compound  system  functional  remark  quadrupole coupling C_Q of ⁶⁷Zn [MHz]  field-gradient asymmetry η
amorphous InGaZnO$_4$ quenched at 3 K/ps  Zn atom (bonded to 4 O; 2.71 Å from the defect) at interstitial H (charge +1; as a hydroxyl; nearest metals Ga at 2.4 Å, In at 2.6 Å, Zn at 2.7 Å, Zn at 2.7 Å and Ga at 2.9 Å)  DFT (r2SCAN)  such values missed their lab check; a learned potential made the glass  16.2  0.81